Crystal; Symmetry; Case; Theory; Initial modulus of elasticity [GPa]
hexagonal BN; P63/mmc; layered hexagonal form, [2-1-10] tension, lateral stresses zero; r²SCAN+rVV10; 884
trigonal HfS2; P-3m1; 1T phase, [10-10] uniaxial tensile loading, remaining stresses relaxed to zero; r²SCAN+rVV10; 146
cubic Mo3Si; Pm-3n; Cr3Si-type crystal, [100] tensile test, cell otherwise free to relax; DFT (r2SCAN); 426
HfC; Fm-3m; in tension along [110], other stresses relaxed; DFT (r2SCAN); 461